formula, space group, theory, shear modulus [GPa], Young's modulus [GPa]
Ti4TaIr, C2/m, r2SCAN meta-GGA, 67, 176